First-principles data

* the gas-phase reaction Sc(SiH3)3 → Sc(SiH3)2 + SiH3: a collision-limit estimate on ωB97M-V//PBE0-D3(BJ) (remark: not checked against measurements) upper limit of log10 k∞ (k∞ in s⁻¹) at 200 °C -5.9, upper limit of log10 k∞ (k∞ in s⁻¹) at 300 °C -1.9, upper limit of log10 k∞ (k∞ in s⁻¹) at 400 °C 0.9
* gas-phase reaction TiCp2Cl2 → TiCp2Cl + Cl: a collision-limit estimate on ωB97M(2)//PBE0-D3(BJ) (remark: not checked against measurements) upper limit of log10 k∞ (k∞ in s⁻¹) at 200 °C -18.1, upper limit of log10 k∞ (k∞ in s⁻¹) at 300 °C -11.9, upper limit of log10 k∞ (k∞ in s⁻¹) at 400 °C -7.6
* gas-phase reaction [Hf(SH)4]2 → 2 Hf(SH)4: a collision-limit estimate on PBE0-D3(BJ) (remark: not checked against measurements) upper limit of log10 k∞ (k∞ in s⁻¹) at 200 °C 4.9, upper limit of log10 k∞ (k∞ in s⁻¹) at 300 °C 7.7, upper limit of log10 k∞ (k∞ in s⁻¹) at 400 °C 9.6
* gas-phase reaction GeCl3(NHtBu) → GeCl3 + NHtBu: a collision-limit estimate on PBE0-D3(BJ) (remark: not checked against measurements) upper limit of log10 k∞ (k∞ in s⁻¹) at 200 °C -14.7, upper limit of log10 k∞ (k∞ in s⁻¹) at 300 °C -8.6, upper limit of log10 k∞ (k∞ in s⁻¹) at 400 °C -4.3
* gas-phase reaction IrF5 → IrF4 + F: a collision-limit estimate on CCSD(T)//PBE0-D3(BJ) (remark: not checked against measurements) upper limit of log10 k∞ (k∞ in s⁻¹) at 200 °C -1.8, upper limit of log10 k∞ (k∞ in s⁻¹) at 300 °C 1.4, upper limit of log10 k∞ (k∞ in s⁻¹) at 400 °C 3.6
* the gas-phase reaction GaMe2(SH) → GaMe2 + SH: a collision-limit estimate on ωB97M-V//PBE0-D3(BJ) (remark: not checked against measurements) upper limit of log10 k∞ (k∞ in s⁻¹) at 200 °C -23.7, upper limit of log10 k∞ (k∞ in s⁻¹) at 300 °C -16.5, upper limit of log10 k∞ (k∞ in s⁻¹) at 400 °C -11.5
* gas-phase reaction SiH3Me → SiH2Me + H: a collision-limit estimate on CCSD(T)//PBE0-D3(BJ) (remark: not checked against measurements) upper limit of log10 k∞ (k∞ in s⁻¹) at 200 °C -25.5, upper limit of log10 k∞ (k∞ in s⁻¹) at 300 °C -18.0, upper limit of log10 k∞ (k∞ in s⁻¹) at 400 °C -12.7
* gas-phase reaction Te(nPr)2 → Te(nPr) + nPr: a collision-limit estimate on r2SCAN-D4//PBE0-D3(BJ) (remark: not checked against measurements) upper limit of log10 k∞ (k∞ in s⁻¹) at 200 °C -1.3, upper limit of log10 k∞ (k∞ in s⁻¹) at 300 °C 2.5, upper limit of log10 k∞ (k∞ in s⁻¹) at 400 °C 5.2
* gas-phase reaction SnMe3Cl → SnMe2Cl + Me: a collision-limit estimate on PBE0-D3(BJ) (remark: not checked against measurements) upper limit of log10 k∞ (k∞ in s⁻¹) at 200 °C -12.3, upper limit of log10 k∞ (k∞ in s⁻¹) at 300 °C -6.9, upper limit of log10 k∞ (k∞ in s⁻¹) at 400 °C -3.1
* gas-phase reaction Mo(PF3)6 → Mo(PF3)5 + PF3: a collision-limit estimate on ωB97M-V//PBE0-D3(BJ) (remark: not checked against measurements) upper limit of log10 k∞ (k∞ in s⁻¹) at 200 °C 0.7, upper limit of log10 k∞ (k∞ in s⁻¹) at 300 °C 4.2, upper limit of log10 k∞ (k∞ in s⁻¹) at 400 °C 6.6
* gas-phase reaction IrCp(CO)(NH3) → IrCp(CO) + NH3: a collision-limit estimate on ωB97M(2)//PBE0-D3(BJ) (remark: not checked against measurements; a ground state's spin is unsure) upper limit of log10 k∞ (k∞ in s⁻¹) at 200 °C 0.1, upper limit of log10 k∞ (k∞ in s⁻¹) at 300 °C 3.2, upper limit of log10 k∞ (k∞ in s⁻¹) at 400 °C 5.5
* the gas-phase reaction GeMe3(NHEt) → GeMe3 + NHEt: a collision-limit estimate on r2SCAN-D4//PBE0-D3(BJ) (remark: not checked against measurements) upper limit of log10 k∞ (k∞ in s⁻¹) at 200 °C -15.6, upper limit of log10 k∞ (k∞ in s⁻¹) at 300 °C -9.5, upper limit of log10 k∞ (k∞ in s⁻¹) at 400 °C -5.2
* gas-phase reaction AlH2(iBu) → AlH2 + iBu: a collision-limit estimate on CCSD(T)//PBE0-D3(BJ) (remark: not checked against measurements) upper limit of log10 k∞ (k∞ in s⁻¹) at 200 °C -16.8, upper limit of log10 k∞ (k∞ in s⁻¹) at 300 °C -10.6, upper limit of log10 k∞ (k∞ in s⁻¹) at 400 °C -6.2
* gas-phase reaction Cd(OtBu)2 → Cd(OtBu) + OtBu: a collision-limit estimate on r2SCAN-D4//PBE0-D3(BJ) (remark: not checked against measurements) upper limit of log10 k∞ (k∞ in s⁻¹) at 200 °C -10.3, upper limit of log10 k∞ (k∞ in s⁻¹) at 300 °C -5.0, upper limit of log10 k∞ (k∞ in s⁻¹) at 400 °C -1.3
* gas-phase reaction TeMe(OtBu) → TeMe + OtBu: a collision-limit estimate on ωB97M(2)//PBE0-D3(BJ) (remark: not checked against measurements; spin-orbit coupling is treated only roughly) upper limit of log10 k∞ (k∞ in s⁻¹) at 200 °C -6.2, upper limit of log10 k∞ (k∞ in s⁻¹) at 300 °C -1.9, upper limit of log10 k∞ (k∞ in s⁻¹) at 400 °C 1.2
* gas-phase reaction [BeCl2]2 → 2 BeCl2: a collision-limit estimate on ωB97M(2)//PBE0-D3(BJ) (remark: not checked against measurements) upper limit of log10 k∞ (k∞ in s⁻¹) at 200 °C 5.6, upper limit of log10 k∞ (k∞ in s⁻¹) at 300 °C 7.6, upper limit of log10 k∞ (k∞ in s⁻¹) at 400 °C 9.0
* gas-phase reaction Y(OtBu)3 → Y(OtBu)2 + OtBu: a collision-limit estimate on PBE0-D3(BJ) (remark: not checked against measurements) upper limit of log10 k∞ (k∞ in s⁻¹) at 200 °C -30.1, upper limit of log10 k∞ (k∞ in s⁻¹) at 300 °C -21.5, upper limit of log10 k∞ (k∞ in s⁻¹) at 400 °C -15.5
* gas-phase reaction Ni(CO)3(N2) → Ni(CO)3 + N2: a collision-limit estimate on PBE0-D3(BJ) (remark: not checked against measurements; at the collision or kT/h limit) upper limit of log10 k∞ (k∞ in s⁻¹) at 200 °C 13.0, upper limit of log10 k∞ (k∞ in s⁻¹) at 300 °C 13.1, upper limit of log10 k∞ (k∞ in s⁻¹) at 400 °C 13.1
* the gas-phase reaction GeMe2Cl2 → GeMeCl2 + Me: a collision-limit estimate on CCSD(T)//PBE0-D3(BJ) (remark: not checked against measurements) upper limit of log10 k∞ (k∞ in s⁻¹) at 200 °C -18.4, upper limit of log10 k∞ (k∞ in s⁻¹) at 300 °C -11.9, upper limit of log10 k∞ (k∞ in s⁻¹) at 400 °C -7.4
* the gas-phase reaction GeH4 → GeH3 + H: a collision-limit estimate on r2SCAN-D4//PBE0-D3(BJ) (remark: not checked against measurements) upper limit of log10 k∞ (k∞ in s⁻¹) at 200 °C -20.6, upper limit of log10 k∞ (k∞ in s⁻¹) at 300 °C -14.0, upper limit of log10 k∞ (k∞ in s⁻¹) at 400 °C -9.3
* gas-phase reaction TiCl(OH)3 → Ti(OH)3 + Cl: a collision-limit estimate on PBE0-D3(BJ) (remark: not checked against measurements) upper limit of log10 k∞ (k∞ in s⁻¹) at 200 °C -28.0, upper limit of log10 k∞ (k∞ in s⁻¹) at 300 °C -20.2, upper limit of log10 k∞ (k∞ in s⁻¹) at 400 °C -14.7
* gas-phase reaction Ag(hfac)(PEt3) → Ag(hfac) + PEt3, hfac: hexafluoroacetylacetonato: a collision-limit estimate on PBE0-D3(BJ) (remark: not checked against measurements) upper limit of log10 k∞ (k∞ in s⁻¹) at 200 °C -2.3, upper limit of log10 k∞ (k∞ in s⁻¹) at 300 °C 1.4, upper limit of log10 k∞ (k∞ in s⁻¹) at 400 °C 4.1
* gas-phase reaction [Sc(iPr)3]2 → 2 Sc(iPr)3: a collision-limit estimate on PBE0-D3(BJ) (remark: not checked against measurements) upper limit of log10 k∞ (k∞ in s⁻¹) at 200 °C 0.0, upper limit of log10 k∞ (k∞ in s⁻¹) at 300 °C 3.7, upper limit of log10 k∞ (k∞ in s⁻¹) at 400 °C 6.3
* gas-phase reaction TiCp2(OMe)2 → TiCp2(OMe) + OMe: a collision-limit estimate on ωB97M(2)//PBE0-D3(BJ) (remark: not checked against measurements) upper limit of log10 k∞ (k∞ in s⁻¹) at 200 °C -12.6, upper limit of log10 k∞ (k∞ in s⁻¹) at 300 °C -7.0, upper limit of log10 k∞ (k∞ in s⁻¹) at 400 °C -3.1
* gas-phase reaction RuCl4 → RuCl3 + Cl: a collision-limit estimate on ωB97M(2)//PBE0-D3(BJ) (remark: not checked against measurements; a ground state's spin is unsure) upper limit of log10 k∞ (k∞ in s⁻¹) at 200 °C -10.3, upper limit of log10 k∞ (k∞ in s⁻¹) at 300 °C -5.3, upper limit of log10 k∞ (k∞ in s⁻¹) at 400 °C -1.8
* the gas-phase reaction GaH3(SMe2) → GaH3 + Me2S: a collision-limit estimate on CCSD(T)//PBE0-D3(BJ) (remark: not checked against measurements) upper limit of log10 k∞ (k∞ in s⁻¹) at 200 °C 8.6, upper limit of log10 k∞ (k∞ in s⁻¹) at 300 °C 9.9, upper limit of log10 k∞ (k∞ in s⁻¹) at 400 °C 10.9
* gas-phase reaction FeCl3 → FeCl2 + Cl: a collision-limit estimate on CCSD(T)//PBE0-D3(BJ) (remark: not checked against measurements; a large T1 diagnostic) upper limit of log10 k∞ (k∞ in s⁻¹) at 200 °C -10.6, upper limit of log10 k∞ (k∞ in s⁻¹) at 300 °C -6.0, upper limit of log10 k∞ (k∞ in s⁻¹) at 400 °C -2.7
* gas-phase reaction InH2(NCO) → InH2 + NCO: a collision-limit estimate on ωB97M-V//PBE0-D3(BJ) (remark: not checked against measurements) upper limit of log10 k∞ (k∞ in s⁻¹) at 200 °C -26.1, upper limit of log10 k∞ (k∞ in s⁻¹) at 300 °C -18.5, upper limit of log10 k∞ (k∞ in s⁻¹) at 400 °C -13.2
* gas-phase reaction In(hmds)3 → In(hmds)2 + hmds, hmds: bis(trimethylsilyl)amido: a collision-limit estimate on ωB97M(2)//PBE0-D3(BJ) (remark: not checked against measurements) upper limit of log10 k∞ (k∞ in s⁻¹) at 200 °C -15.0, upper limit of log10 k∞ (k∞ in s⁻¹) at 300 °C -8.3, upper limit of log10 k∞ (k∞ in s⁻¹) at 400 °C -3.5
* the gas-phase reaction Y(OMe)3 → Y(OMe)2 + OMe: a collision-limit estimate on r2SCAN-D4//PBE0-D3(BJ) (remark: not checked against measurements) upper limit of log10 k∞ (k∞ in s⁻¹) at 200 °C -30.3, upper limit of log10 k∞ (k∞ in s⁻¹) at 300 °C -21.9, upper limit of log10 k∞ (k∞ in s⁻¹) at 400 °C -16.0
* the gas-phase reaction Zr(NMe2)(OiPr)3 → Zr(NMe2)(OiPr)2 + OiPr: a collision-limit estimate on CCSD(T)//PBE0-D3(BJ) (remark: not checked against measurements) upper limit of log10 k∞ (k∞ in s⁻¹) at 200 °C -33.4, upper limit of log10 k∞ (k∞ in s⁻¹) at 300 °C -24.0, upper limit of log10 k∞ (k∞ in s⁻¹) at 400 °C -17.4
* gas-phase reaction Mg(OtBu)2 → Mg(OtBu) + OtBu: a collision-limit estimate on CCSD(T)//PBE0-D3(BJ) (remark: not checked against measurements) upper limit of log10 k∞ (k∞ in s⁻¹) at 200 °C -26.5, upper limit of log10 k∞ (k∞ in s⁻¹) at 300 °C -18.6, upper limit of log10 k∞ (k∞ in s⁻¹) at 400 °C -13.0